Simulation summary

| Formula | System | Theory | Remark | Quadrupole coupling C_Q of ¹⁷O [MHz] | Field-gradient asymmetry η |
|---|---|---|---|---|---|
| amorphous phase of InGaZnO4 (3 K/ps quench) | O atom (bonded to 1 In, 2 Ga and 1 Zn; 2.84 Å from the defect) at an O vacancy holding one H (charge -1; as H on metal; the missing O was bonded to 2 In, 1 Ga and 1 Zn; nearest metals Zn at 1.7 Å, Ga at 1.7 Å, In at 2.0 Å, In at 2.3 Å and Zn at 3.2 Å) | DFT-r2SCAN | such values missed their lab check; a learned potential made the glass; it may ionize in a larger cell; metals trap two of the electrons, and in HSE06 such forms are almost never as stable as charge +1; the sign means little, as η is near 1 | 1.98 | 0.93 |